Relaxed structures from a DFT study of Ge at the coincidence interface of Rh(111) with β-Si3N4(0001)

They can include metastable forms and reference structures, such as a clean host or a free molecule. Learned potentials proposed many of the starting structures, and made any amorphous part.

A periodic cell (GeN96Rh124Si72), relaxed in r2SCAN with the first 67 atoms held:
293
Lattice="13.4368 0 0 -6.7184 11.6366 0 0 0 22.7301" pbc="T T T"
Rh 10.272 2.327 1.402
Rh 6.217 4.758 1.366
Rh -0.51 6.887 1.366
Rh 3.595 9.337 1.402
Rh -5.709 11.634 1.366
Rh -0.433 11.614 1.402
Rh -0.466 2.345 1.535
Rh 4.921 2.306 1.535
Rh 8.904 4.659 1.485
Rh 2.261 6.991 1.535
Rh -1.768 9.264 1.485
Rh 6.298 9.356 1.485
Rh 11.728 0.051 1.618
Rh 7.529 2.377 1.618
Rh 0.896 9.215 1.618
Rh 3.647 0.031 1.661
Rh 8.957 0.002 1.681
Rh 2.267 2.318 1.717
Rh -1.8 4.586 1.661
Rh 0.871 4.637 1.717
Rh 3.578 4.687 1.717
Rh -3.114 6.835 1.651
Rh 4.869 7.025 1.661
Rh 7.474 7.039 1.651
Rh -4.362 9.404 1.651
N 11.208 1.064 20.898
N 2.041 1.397 20.892
N 6.912 1.42 20.898
N 4.489 4.951 20.892
N 0.186 5.294 20.892
N 8.804 5.269 20.897
N -2.246 8.872 20.897
N 6.876 9.138 20.897
N 2.033 9.158 20.898
Si 5.164 1.6 20.961
Si -1.199 2.488 20.961
Si 9.484 3.67 20.998
Si -1.53 5.523 21.014
Si 5.545 6.323 21.014
Si 2.751 7.554 20.961
Si 5.152 9.348 20.998
Si -1.201 10.26 20.998
Si -4.018 11.432 21.014
N -2.229 3.908 21.07
N 4.496 7.736 21.07
N -2.269 11.634 21.07
N 2.239 3.881 22.198
N 8.957 0.002 22.286
Si 10.708 0.246 22.33
Si 7.87 1.396 22.33
Si 1.521 2.25 22.301
N -0.155 2.424 22.279
N 4.697 2.535 22.279
Si 4.01 4.075 22.301
Si 1.185 5.318 22.301
N 2.175 6.682 22.279
N -4.48 7.76 22.282
Si 1.574 10 22.33
N 9.006 2.753 22.417
Si 8.342 6.039 22.371
N 6.59 6.101 22.415
N -1.86 6.539 22.415
Si -2.683 8.087 22.371
Si 7.775 9.152 22.371
N 4.597 10.22 22.417
N -0.169 10.305 22.417
N -4.733 10.638 22.415
Rh 6.28 1.544 3.688
Rh 11.616 1.563 3.684
Rh -3.103 8.526 3.748
Rh 2.249 8.567 3.695
Rh 7.608 8.577 3.749
Rh 0.881 1.543 3.764
Rh 3.625 1.563 3.823
Rh 8.953 1.577 3.792
Rh -0.473 3.85 3.829
Rh 4.947 3.89 3.765
Rh 7.6 3.897 3.807
Rh 10.296 3.87 3.807
Rh -1.783 6.203 3.795
Rh 0.88 6.238 3.757
Rh 6.251 6.21 3.792
Rh 8.925 6.195 3.751
Rh 3.556 6.253 3.822
Rh -0.454 8.533 3.812
Rh 4.91 8.559 3.79
Rh -4.477 10.885 3.791
Rh -1.772 10.876 3.802
Rh 0.879 10.867 3.793
Rh 3.592 10.87 3.795
Rh 6.28 10.873 3.808
Rh 2.237 3.899 3.881
Rh 2.223 0.806 5.948
Rh 7.616 0.807 5.947
Rh -4.48 7.772 5.883
Rh 2.216 10.1 5.946
Rh -0.464 0.802 5.965
Rh 4.947 0.808 5.979
Rh 10.303 0.784 5.952
Rh 0.874 3.122 6.014
Rh 3.588 3.101 6.009
Rh 6.271 3.107 5.987
Rh 8.961 3.133 5.992
Rh 11.64 3.095 5.994
Rh 4.918 5.43 5.955
Rh 7.6 5.444 5.966
Rh -3.143 5.451 5.968
Rh -0.428 5.456 5.954
Rh 2.251 5.473 6.024
Rh -1.783 7.767 5.972
Rh 0.907 7.784 5.982
Rh 3.557 7.79 5.981
Rh 6.27 7.78 5.958
Rh -5.822 10.109 5.968
Rh -3.135 10.096 5.961
Rh -0.463 10.104 5.994
Rh 4.934 10.094 5.972
Rh 0.869 0.032 8.125
Rh 3.55 0.048 8.093
Rh 8.948 0.035 8.119
Rh 6.252 0.073 8.138
Rh -1.748 4.692 8.1
Rh 6.268 4.653 8.143
Rh -3.176 7.026 8.14
Rh -0.423 7.018 8.14
Rh 4.917 6.972 8.09
Rh 7.647 7.028 8.127
Rh -4.482 9.283 8.129
Rh 3.566 9.334 8.117
Rh 2.225 2.347 8.167
Rh 10.331 2.332 8.158
Rh 7.645 2.398 8.198
Rh 0.903 4.693 8.169
Rh 3.587 4.67 8.173
Rh 8.989 4.693 8.181
Rh 0.855 9.349 8.209
Rh 6.26 9.292 8.18
Rh -1.825 9.354 8.175
Rh 4.95 11.621 8.155
Rh -0.429 2.348 8.269
Rh 4.911 2.368 8.273
Rh 2.239 7.013 8.328
Rh 6.309 6.239 10.177
Rh -1.819 6.289 10.195
Rh -4.532 10.82 10.171
Rh 8.989 1.604 10.343
Rh 2.228 3.887 10.299
Rh 10.476 3.871 10.287
Rh 4.699 8.406 10.307
Rh 3.532 10.863 10.266
Rh -1.855 11.039 10.29
Rh 0.837 11.01 10.319
Rh 11.637 1.427 10.358
Rh 6.365 1.694 10.38
Rh -0.525 8.603 10.429
Ge 2.006 8.823 10.435
Rh 6.221 10.79 10.412
Rh 0.918 1.47 10.518
Rh 3.538 1.716 10.522
Rh -0.298 3.846 10.514
Rh 4.974 3.959 10.511
Rh 7.68 3.973 10.501
Rh 8.99 6.225 10.456
Rh 0.812 6.266 10.511
Rh 7.597 8.52 10.466
Rh -3.184 8.574 10.485
Rh 3.447 6.103 10.55
N 2.081 1.341 12.279
Si 9.319 3.642 12.321
N 4.494 4.984 12.288
N 8.61 5.226 12.266
N 0.153 5.272 12.292
Si -1.57 5.541 12.316
Si 5.607 6.332 12.317
N -2.189 8.705 12.296
N 6.983 9.216 12.302
Si 5.285 9.455 12.314
Si -1.145 10.075 12.323
Si -4.029 11.339 12.314
N 11.234 1.196 12.387
N 6.774 1.302 12.384
Si 5.08 1.522 12.374
Si -1.184 2.562 12.363
N 11.082 3.933 12.379
Si 2.857 7.395 12.43
N 4.597 7.802 12.406
N 2.086 8.914 12.398
N -2.248 11.474 12.384
N 2.242 3.845 13.589
N 2.244 11.574 13.589
Si 10.704 0.21 13.664
Si 7.883 1.337 13.671
Si 1.56 2.249 13.677
Si 3.968 4.066 13.681
Si 1.189 5.227 13.697
Si 8.232 6.128 13.702
N 8.962 7.716 13.667
Si -2.74 7.899 13.717
Si 7.95 9.14 13.72
Si 1.579 9.94 13.675
N -0.17 10.116 13.747
N 4.737 10.26 13.739
N -0.171 2.488 13.768
N 4.646 2.453 13.769
N 8.881 2.786 13.753
N -2.033 6.324 13.788
N 6.518 6.318 13.784
N 2.283 6.585 13.829
N -4.481 10.548 13.785
N 11.197 1.016 15.158
N 2.01 1.392 15.151
N 6.941 1.384 15.166
Si 5.199 1.589 15.186
Si -1.201 2.429 15.181
Si 9.433 3.654 15.174
N 11.188 3.843 15.153
N 4.494 4.883 15.153
N 0.218 5.279 15.165
N 8.723 5.265 15.157
Si -1.533 5.451 15.199
Si 5.512 6.318 15.196
Si 2.734 7.535 15.217
N 4.479 7.743 15.166
N -2.231 8.765 15.164
N 2.021 9.136 15.176
N 6.946 9.165 15.166
Si 5.197 9.358 15.172
Si -1.188 10.182 15.172
Si -3.976 11.427 15.193
N -2.225 11.613 15.152
Si 10.706 0.173 16.594
Si 7.92 1.394 16.599
Si 1.53 2.248 16.592
N -0.221 2.422 16.617
N 4.718 2.448 16.619
N 8.941 2.829 16.628
N 2.241 3.859 16.581
Si 3.992 4.051 16.597
Si 1.198 5.276 16.606
Si 8.251 6.128 16.601
N -2.007 6.323 16.635
N 6.498 6.304 16.634
N 2.227 6.703 16.646
N 8.959 7.739 16.603
Si -2.73 7.93 16.609
Si 7.92 9.159 16.61
Si 1.533 10.008 16.599
N -0.219 10.178 16.622
N 4.719 10.208 16.619
N -4.487 10.59 16.636
N 2.242 11.615 16.585
N 11.211 1.014 18.04
N 2.001 1.396 18.041
N 6.944 1.425 18.046
N 4.5 4.896 18.039
N 0.217 5.306 18.048
N 8.724 5.277 18.049
N -2.223 8.777 18.048
N 2.002 9.161 18.05
Si 5.19 1.596 18.064
Si -1.202 2.448 18.059
Si 9.45 3.675 18.073
N 11.196 3.868 18.085
Si -1.535 5.48 18.09
Si 5.525 6.327 18.085
Si 2.733 7.557 18.075
N 4.482 7.746 18.09
N 6.938 9.185 18.052
Si 5.187 9.356 18.073
Si -1.199 10.208 18.071
Si -3.99 11.43 18.086
N -2.24 11.623 18.085
Si 10.707 0.179 19.48
Si 7.926 1.419 19.482
Si 1.523 2.262 19.474
N -0.226 2.445 19.492
N 4.709 2.453 19.492
N 8.962 2.838 19.526
N 2.24 3.874 19.49
Si 3.993 4.061 19.477
Si 1.202 5.298 19.481
Si 8.258 6.139 19.49
N 6.509 6.312 19.532
N -2.009 6.352 19.532
N 2.235 6.721 19.503
N 8.958 7.753 19.513
Si -2.732 7.955 19.494
Si 7.91 9.166 19.495
Si 1.523 10.028 19.48
N -0.225 10.214 19.522
N 4.699 10.208 19.521
N -4.502 10.594 19.535
N 2.24 11.633 19.508

A slab (GeN96Rh124Si72), relaxed in r2SCAN with the first 67 atoms held:
293
Lattice="13.4368 0 0 -6.7184 11.6366 0 0 0 34" pbc="T T F"
N 11.208 1.063 15.329
N 2.041 1.396 15.323
N 6.912 1.42 15.329
N 4.489 4.951 15.323
N 0.187 5.293 15.323
N 8.804 5.268 15.328
N -2.246 8.872 15.328
N 6.876 9.137 15.328
N 2.033 9.157 15.329
Si 5.164 1.599 15.392
Si -1.199 2.487 15.392
Si 9.484 3.669 15.429
Si -1.53 5.523 15.445
Si 5.546 6.323 15.445
Si 2.751 7.554 15.392
Si 5.152 9.348 15.429
Si -1.201 10.26 15.429
Si -4.018 11.432 15.445
N -2.229 3.907 15.501
N 4.496 7.736 15.501
N -2.269 11.634 15.501
N 2.239 3.88 16.629
N 8.957 0.001 16.717
Si 1.521 2.249 16.732
N -0.155 2.424 16.71
N 4.697 2.535 16.71
Si 4.01 4.074 16.732
Si 1.185 5.317 16.732
N 2.175 6.682 16.71
N -4.48 7.759 16.713
Si 10.708 0.245 16.761
Si 7.87 1.396 16.761
N 9.006 2.753 16.848
Si 8.342 6.039 16.802
N 6.59 6.101 16.846
N -1.86 6.539 16.846
Si -2.683 8.087 16.802
Si 7.775 9.151 16.802
Si 1.574 9.999 16.761
N 4.597 10.22 16.848
N -0.169 10.304 16.848
N -4.733 10.638 16.846
Rh 6.217 4.757 18.527
Rh -0.51 6.887 18.527
Rh -5.709 11.633 18.527
Rh 10.272 2.327 18.563
Rh 8.904 4.658 18.646
Rh -1.767 9.263 18.646
Rh 3.595 9.336 18.563
Rh 6.298 9.356 18.646
Rh -0.433 11.614 18.563
Rh -0.466 2.344 18.696
Rh 4.921 2.306 18.696
Rh 2.261 6.99 18.696
Rh 3.647 0.03 18.823
Rh 8.957 0.001 18.842
Rh 11.728 0.05 18.779
Rh 7.529 2.376 18.779
Rh -1.799 4.586 18.823
Rh -3.114 6.835 18.813
Rh 4.869 7.025 18.823
Rh 7.474 7.038 18.813
Rh 0.896 9.214 18.779
Rh -4.362 9.404 18.813
Rh 2.267 2.317 18.878
Rh 0.871 4.637 18.878
Rh 3.578 4.686 18.878
N 4.478 -0.001 6.501
N 11.195 3.881 6.501
N 4.48 7.76 6.501
N 11.188 1.039 6.7
N 2.023 1.425 6.703
N 6.942 1.414 6.701
N 4.473 4.921 6.703
N 0.22 5.294 6.703
N 8.74 5.308 6.707
N -2.248 8.796 6.707
N 2.022 9.186 6.701
N 6.943 9.172 6.707
Si 5.36 1.446 6.943
Si 12.006 2.394 6.943
Si 9.503 3.922 6.95
Si 2.786 7.801 6.943
Si 5.361 9.204 6.95
Si -1.43 10.15 6.95
Si 2.787 0.04 6.951
Si -1.36 5.325 6.951
Si 5.29 6.274 6.951
N 8.957 0.001 8.095
Si 10.698 0.184 8.064
Si 7.928 1.417 8.064
Si 1.528 2.28 8.064
N 2.239 3.88 8.096
Si 3.98 4.064 8.064
Si 1.208 5.296 8.064
Si 8.245 6.16 8.07
N -4.48 7.759 8.103
Si -2.739 7.942 8.07
Si 7.928 9.175 8.07
Si 1.527 10.039 8.064
N 4.666 2.42 8.159
N -0.239 2.508 8.158
N 9.008 2.833 8.166
N -2.054 6.299 8.169
N 6.48 6.388 8.169
N 2.29 6.712 8.159
N 4.666 10.178 8.166
N -0.239 10.266 8.166
N -4.428 10.589 8.169
N 4.478 0.001 9.572
N 11.226 0.994 9.583
N 1.965 1.417 9.584
N 6.963 1.47 9.583
Si 5.214 1.614 9.627
Si -1.211 2.437 9.627
Si 9.432 3.71 9.636
N -2.241 3.88 9.572
N 4.509 4.874 9.584
N 0.243 5.349 9.584
N 8.683 5.297 9.59
Si -1.506 5.494 9.639
Si 5.509 6.316 9.639
Si 2.714 7.59 9.627
N 4.479 7.759 9.572
N -2.21 8.752 9.59
N 1.964 9.176 9.583
N 6.962 9.227 9.59
Si 5.214 9.372 9.636
Si -1.211 10.194 9.636
Si -4.005 11.467 9.639
N 8.957 0.001 11.034
Si 10.702 0.186 11.024
Si 7.925 1.42 11.024
Si 1.527 2.274 11.025
N 2.239 3.88 11.037
Si 3.985 4.066 11.025
Si 1.204 5.299 11.025
Si 8.246 6.154 11.032
N -4.48 7.759 11.043
Si -2.735 7.946 11.032
Si 7.923 9.177 11.032
Si 1.526 10.034 11.024
N -0.227 2.454 11.05
N 4.706 2.457 11.05
N 8.956 2.849 11.063
N -2.013 6.338 11.067
N 6.493 6.333 11.067
N 2.237 6.728 11.05
N -0.227 10.213 11.063
N 4.706 10.214 11.063
N -4.483 10.606 11.067
N 4.475 -0.001 12.517
N 11.214 1.024 12.472
N 1.994 1.408 12.472
N 6.943 1.444 12.472
Si 5.189 1.607 12.495
Si -1.205 2.462 12.495
Si 9.451 3.693 12.512
N -2.24 3.884 12.517
N 4.502 4.904 12.472
N 0.22 5.328 12.472
N 8.719 5.291 12.479
Si -1.53 5.494 12.52
Si 5.521 6.337 12.52
Si 2.732 7.572 12.495
N 4.481 7.757 12.517
N -2.223 8.787 12.479
N 1.996 9.172 12.472
N 6.939 9.2 12.479
Si 5.189 9.364 12.512
Si -1.205 10.22 12.512
Si -3.993 11.445 12.52
N 8.957 0.001 13.94
Si 10.706 0.185 13.911
Si 7.924 1.424 13.911
Si 1.523 2.269 13.908
N -0.227 2.453 13.924
N 4.707 2.458 13.924
N 2.239 3.88 13.926
Si 3.992 4.066 13.908
Si 1.202 5.305 13.908
Si 8.258 6.146 13.924
N 2.236 6.729 13.924
N -4.48 7.759 13.945
Si -2.734 7.96 13.924
Si 7.91 9.171 13.924
Si 1.524 10.032 13.911
N 8.962 2.843 13.956
N 6.509 6.32 13.964
N -2.009 6.358 13.964
N -0.225 10.221 13.956
N 4.697 10.213 13.956
N -4.502 10.599 13.964
Rh 6.286 1.526 20.849
Rh 11.618 1.544 20.848
Rh 2.25 8.555 20.849
Rh 0.888 1.522 20.919
Rh 4.95 3.884 20.918
Rh 0.877 6.219 20.919
Rh 8.921 6.185 20.915
Rh -3.103 8.508 20.913
Rh 4.915 8.554 20.948
Rh 7.617 8.569 20.913
Rh 3.634 1.544 20.976
Rh 8.953 1.556 20.958
Rh -0.477 3.832 20.977
Rh 2.239 3.872 21.039
Rh 7.599 3.889 20.963
Rh 10.287 3.851 20.95
Rh -1.784 6.182 20.964
Rh 3.559 6.248 20.977
Rh 6.248 6.204 20.966
Rh -0.454 8.509 20.963
Rh 0.889 10.848 20.957
Rh -4.467 10.875 20.966
Rh -1.765 10.855 20.952
Rh 3.593 10.857 20.96
Rh 6.29 10.861 20.966
Rh -0.437 0.771 23.132
Rh 2.244 0.763 23.131
Rh 4.939 0.772 23.139
Rh 7.617 0.774 23.127
Rh 10.302 0.767 23.127
Rh 6.264 3.106 23.132
Rh 8.948 3.104 23.143
Rh 11.64 3.084 23.141
Rh -0.459 5.425 23.129
Rh 4.932 5.433 23.129
Rh 10.287 5.417 23.131
Rh 0.889 7.744 23.133
Rh 3.574 7.764 23.139
Rh 6.27 7.77 23.129
Rh 8.957 7.753 23.099
Rh -3.122 10.072 23.133
Rh -0.45 10.066 23.145
Rh 2.234 10.079 23.128
Rh 4.939 10.084 23.146
Rh 0.887 3.098 23.171
Rh 3.586 3.091 23.172
Rh 2.243 5.431 23.17
Rh 7.597 5.434 23.153
Rh -1.792 7.735 23.153
Rh -5.807 10.089 23.156
Rh 0.894 0.001 25.327
Rh -0.461 2.316 25.313
Rh 2.244 2.329 25.346
Rh 4.937 2.313 25.313
Rh 7.609 2.317 25.319
Rh 10.296 2.319 25.3
Rh -1.794 4.643 25.322
Rh 0.9 4.639 25.346
Rh 3.572 4.647 25.345
Rh 6.263 4.642 25.323
Rh 8.954 4.649 25.315
Rh -3.14 6.969 25.304
Rh -0.442 6.971 25.325
Rh 2.241 6.986 25.316
Rh 4.924 6.978 25.324
Rh 7.611 6.982 25.303
Rh -4.472 9.302 25.305
Rh -1.791 9.298 25.319
Rh 0.9 9.301 25.321
Rh 3.584 9.307 25.301
Rh 6.274 9.304 25.32
Rh -3.132 11.63 25.326
Rh -0.445 11.628 25.302
Rh 2.239 11.629 25.31
Rh 4.926 11.635 25.322
Rh 3.597 1.544 27.492
Rh 6.272 1.542 27.472
Rh 8.955 1.54 27.466
Rh 11.64 1.548 27.472
Rh 0.887 1.554 27.488
Rh -0.461 3.866 27.492
Ge 2.239 3.87 27.518
Rh 4.927 3.867 27.486
Rh 7.621 3.873 27.477
Rh 10.29 3.872 27.475
Rh -1.787 6.198 27.459
Rh 0.9 6.201 27.485
Rh 3.585 6.21 27.49
Rh 6.268 6.194 27.459
Rh 8.956 6.205 27.462
Rh -3.14 8.523 27.463
Rh -0.452 8.531 27.479
Rh 2.242 8.53 27.471
Rh 4.93 8.536 27.475
Rh 7.62 8.524 27.465
Rh -1.786 10.848 27.474
Rh -4.483 10.862 27.46
Rh 0.903 10.857 27.466
Rh 3.577 10.861 27.467
Rh 6.266 10.85 27.478

A slab (GeN96Rh125Si72), relaxed in r2SCAN with the first 67 atoms held:
294
Lattice="13.4368 0 0 -6.7184 11.6366 0 0 0 34" pbc="T T F"
N 11.208 1.063 15.329
N 2.041 1.396 15.323
N 6.912 1.42 15.329
N 4.489 4.951 15.323
N 0.187 5.293 15.323
N 8.804 5.268 15.328
N -2.246 8.872 15.328
N 6.876 9.137 15.328
N 2.033 9.157 15.329
Si 5.164 1.599 15.392
Si -1.199 2.487 15.392
Si 9.484 3.669 15.429
Si -1.53 5.523 15.445
Si 5.546 6.323 15.445
Si 2.751 7.554 15.392
Si 5.152 9.348 15.429
Si -1.201 10.26 15.429
Si -4.018 11.432 15.445
N -2.229 3.907 15.501
N 4.496 7.736 15.501
N -2.269 11.634 15.501
N 2.239 3.88 16.629
N 8.957 0.001 16.717
Si 1.521 2.249 16.732
N -0.155 2.424 16.71
N 4.697 2.535 16.71
Si 4.01 4.074 16.732
Si 1.185 5.317 16.732
N 2.175 6.682 16.71
N -4.48 7.759 16.713
Si 10.708 0.245 16.761
Si 7.87 1.396 16.761
N 9.006 2.753 16.848
Si 8.342 6.039 16.802
N 6.59 6.101 16.846
N -1.86 6.539 16.846
Si -2.683 8.087 16.802
Si 7.775 9.151 16.802
Si 1.574 9.999 16.761
N 4.597 10.22 16.848
N -0.169 10.304 16.848
N -4.733 10.638 16.846
Rh 6.217 4.757 18.527
Rh -0.51 6.887 18.527
Rh -5.709 11.633 18.527
Rh 10.272 2.327 18.563
Rh 8.904 4.658 18.646
Rh -1.767 9.263 18.646
Rh 3.595 9.336 18.563
Rh 6.298 9.356 18.646
Rh -0.433 11.614 18.563
Rh -0.466 2.344 18.696
Rh 4.921 2.306 18.696
Rh 2.261 6.99 18.696
Rh 3.647 0.03 18.823
Rh 8.957 0.001 18.842
Rh 11.728 0.05 18.779
Rh 7.529 2.376 18.779
Rh -1.799 4.586 18.823
Rh -3.114 6.835 18.813
Rh 4.869 7.025 18.823
Rh 7.474 7.038 18.813
Rh 0.896 9.214 18.779
Rh -4.362 9.404 18.813
Rh 2.267 2.317 18.878
Rh 0.871 4.637 18.878
Rh 3.578 4.686 18.878
N 4.478 -0.001 6.501
N 11.195 3.881 6.501
N 4.48 7.76 6.501
N 11.188 1.039 6.701
N 2.023 1.425 6.703
N 6.942 1.414 6.701
N 4.473 4.921 6.703
N 0.22 5.294 6.703
N 8.74 5.308 6.707
N -2.248 8.796 6.707
N 2.022 9.186 6.701
N 6.943 9.172 6.707
Si 5.36 1.446 6.943
Si 12.006 2.394 6.943
Si 2.786 7.801 6.943
Si 2.787 0.04 6.951
Si 9.504 3.922 6.95
Si -1.36 5.325 6.951
Si 5.29 6.274 6.951
Si 5.361 9.204 6.95
Si -1.43 10.15 6.95
N 8.957 0.001 8.095
Si 10.698 0.184 8.064
Si 7.929 1.417 8.064
Si 1.528 2.28 8.065
N 2.239 3.88 8.096
Si 3.98 4.064 8.065
Si 1.208 5.296 8.065
Si 8.245 6.16 8.071
N -4.48 7.759 8.104
Si -2.739 7.942 8.071
Si 7.929 9.175 8.071
Si 1.527 10.039 8.064
N 4.666 2.42 8.159
N -0.239 2.508 8.159
N 9.008 2.833 8.166
N -2.054 6.299 8.169
N 6.48 6.388 8.169
N 2.29 6.712 8.159
N 4.666 10.178 8.166
N -0.239 10.266 8.166
N -4.428 10.589 8.169
N 4.478 0.001 9.572
N 11.226 0.994 9.583
N 1.965 1.417 9.584
N 6.963 1.469 9.583
Si 5.214 1.614 9.627
Si -1.211 2.437 9.627
Si 9.432 3.71 9.636
N -2.241 3.88 9.572
N 4.508 4.874 9.584
N 0.243 5.348 9.584
N 8.683 5.297 9.59
Si -1.506 5.494 9.639
Si 5.509 6.316 9.639
Si 2.714 7.59 9.627
N 4.479 7.759 9.572
N -2.211 8.752 9.59
N 1.964 9.177 9.583
N 6.962 9.227 9.59
Si 5.214 9.372 9.636
Si -1.211 10.194 9.636
Si -4.005 11.467 9.639
N 8.957 0.001 11.034
Si 10.702 0.186 11.025
Si 7.925 1.42 11.025
Si 1.527 2.274 11.025
N 2.239 3.88 11.037
Si 3.985 4.066 11.025
Si 1.204 5.299 11.025
Si 8.246 6.154 11.033
N -4.48 7.759 11.044
Si -2.735 7.946 11.033
Si 7.923 9.177 11.033
Si 1.526 10.034 11.025
N -0.227 2.454 11.05
N 4.706 2.458 11.05
N 8.956 2.849 11.064
N -2.013 6.338 11.067
N 6.493 6.333 11.067
N 2.237 6.728 11.05
N -0.227 10.213 11.064
N 4.706 10.214 11.063
N -4.483 10.606 11.067
N 4.475 -0.001 12.518
N 11.214 1.024 12.472
N 1.995 1.408 12.472
N 6.943 1.444 12.472
Si 5.189 1.607 12.495
Si -1.205 2.461 12.495
Si 9.451 3.693 12.513
N -2.24 3.884 12.518
N 4.502 4.904 12.472
N 0.22 5.327 12.472
N 8.719 5.291 12.48
Si -1.53 5.494 12.521
Si 5.521 6.337 12.521
Si 2.732 7.572 12.495
N 4.481 7.757 12.518
N -2.223 8.787 12.48
N 1.996 9.172 12.472
N 6.939 9.199 12.48
Si 5.189 9.364 12.513
Si -1.205 10.22 12.513
Si -3.993 11.446 12.521
N 8.957 0.001 13.94
Si 10.706 0.185 13.911
Si 7.924 1.424 13.911
Si 1.523 2.269 13.908
N -0.227 2.453 13.924
N 4.707 2.458 13.924
N 2.239 3.88 13.927
Si 3.992 4.066 13.908
Si 1.202 5.305 13.908
Si 8.258 6.146 13.924
N 2.236 6.729 13.924
N -4.48 7.759 13.948
Si -2.733 7.96 13.924
Si 7.91 9.171 13.924
Si 1.524 10.032 13.911
N 8.962 2.843 13.956
N 6.509 6.32 13.964
N -2.009 6.358 13.964
N -0.225 10.221 13.956
N 4.698 10.213 13.956
N -4.502 10.599 13.964
Rh 11.618 1.546 20.85
Rh 0.889 1.524 20.922
Rh 6.285 1.526 20.85
Rh 4.947 3.884 20.922
Rh 0.874 6.215 20.922
Rh 8.924 6.183 20.915
Rh -3.102 8.507 20.913
Rh 2.247 8.555 20.85
Rh 4.914 8.554 20.948
Rh 7.617 8.567 20.912
Rh 3.63 1.539 20.979
Rh 8.951 1.556 20.959
Rh -0.48 3.836 20.98
Rh 2.236 3.871 21.031
Rh 7.598 3.89 20.963
Rh 10.287 3.851 20.952
Rh -1.786 6.182 20.963
Rh 3.563 6.248 20.98
Rh 6.25 6.205 20.963
Rh -0.455 8.507 20.963
Rh 0.887 10.848 20.958
Rh -4.467 10.873 20.963
Rh -1.767 10.854 20.953
Rh 3.592 10.857 20.961
Rh 6.291 10.863 20.968
Rh -0.44 0.765 23.129
Rh 2.242 0.772 23.149
Rh 4.942 0.771 23.138
Rh 7.617 0.773 23.129
Rh 10.302 0.761 23.123
Rh 6.266 3.104 23.134
Rh 8.948 3.103 23.144
Rh 11.636 3.079 23.143
Rh -0.448 5.419 23.149
Rh 4.92 5.426 23.148
Rh 7.59 5.435 23.146
Rh 10.286 5.416 23.131
Rh 0.894 7.747 23.129
Rh 3.574 7.765 23.144
Rh 6.267 7.767 23.132
Rh 8.952 7.753 23.088
Rh -3.123 10.071 23.131
Rh -0.45 10.064 23.144
Rh 2.233 10.077 23.129
Rh 4.937 10.084 23.149
Rh 0.884 3.098 23.167
Rh 3.583 3.09 23.167
Rh 2.247 5.434 23.16
Rh -1.792 7.73 23.152
Rh -5.807 10.089 23.154
Rh 11.642 -0.001 25.329
Rh -0.469 2.321 25.312
Rh 2.236 2.32 25.337
Rh 4.933 2.313 25.308
Rh 7.614 2.316 25.322
Rh 10.302 2.321 25.306
Rh -1.799 4.642 25.332
Rh 0.886 4.649 25.338
Rh 3.577 4.647 25.335
Rh 6.269 4.641 25.321
Rh 8.96 4.652 25.317
Rh -3.144 6.96 25.3
Rh -0.442 6.964 25.326
Rh 2.236 6.981 25.313
Rh 4.924 6.98 25.322
Rh 7.616 6.98 25.3
Rh -4.472 9.294 25.298
Rh -1.79 9.293 25.319
Rh 0.897 9.299 25.323
Rh 3.582 9.308 25.303
Rh 6.271 9.303 25.319
Rh -5.829 11.634 25.324
Rh -3.13 11.624 25.322
Rh -0.444 11.625 25.301
Rh 2.239 11.629 25.312
Rh 0.899 1.534 27.477
Rh 3.591 1.538 27.475
Rh 6.266 1.537 27.467
Rh 8.948 1.531 27.472
Rh 11.639 1.528 27.474
Rh -0.38 3.828 27.535
Rh 10.226 3.831 27.527
Rh 2.253 3.872 27.495
Rh 4.926 3.871 27.472
Rh 7.597 3.874 27.48
Rh 0.913 6.21 27.477
Rh 3.591 6.205 27.479
Rh 6.262 6.199 27.459
Rh 8.937 6.212 27.463
Rh -1.798 6.277 27.512
Rh -3.146 8.534 27.462
Rh -0.443 8.534 27.48
Rh 2.245 8.533 27.47
Rh 4.926 8.53 27.473
Rh 7.612 8.53 27.461
Rh 6.274 10.849 27.477
Rh -4.482 10.854 27.461
Rh -1.792 10.857 27.472
Rh 0.897 10.853 27.47
Rh 3.577 10.852 27.471
Ge -1.798 4.657 29.286
